First-principles data

* Zn4SiGeO8 [F-43m]: PET-MAD-S 1.6 (machine-learned potential) bulk elastic modulus 194 GPa
* tetragonal TaRh2Al [P4/mmm, No. 123], constrained to the WRh2Al lattice: r²SCAN (remark: without LO-TO splitting) top zone-centre optical mode 359 1/cm
* tetragonal Zr3CoZn2 [P4/mmm, No. 123]: r²SCAN (remark: not the ground state; doubtful) D(E) averaged from about 0.2 eV below to about 0.2 eV above EF 0.567 states/eV per atom
* rhombohedral SbInF6 [R-3, No. 148]: WC mean atomic volume 15.8 A^3/atom
* TiSiC2 [R3m], at 4.5 GPa: WC mean atomic volume 11.5 A^3/atom
* trigonal Ta2ZrV2N5 [P3m1, No. 156]: HSE06 D(E) averaged from about 0.2 eV below to about 0.2 eV above EF 0.166 states/eV per atom
* rhombohedral LaNiZnAl [R3m, No. 160]: r2SCAN+rVV10 heat of formation -0.43 eV/atom
* orthorhombic Ta2NbWMo2 [Cmmm, No. 65]: optPBE-vdW mean atomic volume 17.0 A^3/atom
* trigonal Pb3STe2 [P-3m1, No. 164]: LC-ωPBE calculated band-gap energy 4.26 eV
* orthorhombic MoNbAl6 [Cmmm, No. 65]: LAK D(E) averaged from about 0.2 eV below to about 0.2 eV above EF 0.357 states/eV per atom
* BeZnTe2 [P3m1], -2.25% biaxial strain in the (0001) plane, other dimensions held: r²SCAN calculated band-gap energy 1.96 eV
* InGa3P3As [Amm2], -0.5% uniaxial strain along [001]: GFN1-xTB (tight binding) E_strain 0.116 meV per atom, uniaxial stress σ (positive in tension) -0.310 GPa
* tetragonal MgLa2SiO6 [I4/m, No. 87]: MACE-MPA-0 (machine-learned potential) frequency of the lowest Γ-point optical mode (negative values denote imaginary frequencies) -59.95 1/cm
* orthorhombic AsF3 (trifluoroarsine) [Pna21, No. 33]: rVV10 calculated band-gap energy 4.97 eV
* orthorhombic Mo3Al2GaSb3 [Fmm2, No. 42]: SG4 mean atomic volume 16.8 A^3/atom
* Pb3Zn2Te5 [R3m]: r2SCAN+rVV10 mean atomic volume 32.6 A^3/atom